Task: estimate the HSE06, without spin-orbit coupling result for ZnBeO2 (space group I-42d) (wavelength: 193, thickness: 1200, diameter: 40, bias: 3, gap: HSE06, bands: semilocal).
Answer: calculated photodiode band gap 4.62 eV

Q: What does HSE06, with r2SCAN's spin-orbit correction give for HfSnO4 (space group P2/c) (wavelength: 193, thickness: 2000, diameter: 80, bias: 5, gap: HSE06, bands: semilocal)?
A: The calculated photodiode band gap is 5.21 eV.

Q: What does HSE06, with r2SCAN's spin-orbit correction give for AlInMgO₄ (space group P2/m) (wavelength: 213, thickness: 1000, diameter: 30, bias: 2, gap: HSE06, bands: semilocal)?
A: The calculated photodiode band gap is 4.37 eV.

Q: What does HSE06, with r2SCAN's spin-orbit correction give for SnMgP₂ (space group P4₁2₁2) (wavelength: 470, thickness: 500, diameter: 20, bias: 1.2, gap: HSE06, bands: semilocal)?
A: The calculated photodiode band gap is 1.93 eV.

Q: What does HSE06, with r2SCAN's spin-orbit correction give for calcium tungstate (space group I4₁/a)?
A: The calculated photodiode band gap is 5.78 eV.

Task: estimate the HSE06, with r2SCAN's spin-orbit correction result for Si₁₁As₄ (space group C2/m).
Answer: calculated photodiode band gap 0.92 eV

Task: estimate the HSE06, without spin-orbit coupling result for TmKO₂ (space group P6₃/mmc) (wavelength: 213, thickness: 1200, diameter: 40, bias: 3, gap: HSE06, bands: semilocal) (remark: 4f levels left out).
Answer: calculated photodiode band gap 5.62 eV

Task: estimate the HSE06, with r2SCAN's spin-orbit correction result for WNa₃Sb₃Te₂O₁₈ (space group P321) (wavelength: 248, thickness: 2000, diameter: 80, bias: 5, gap: HSE06, bands: semilocal).
Answer: calculated photodiode band gap 4.21 eV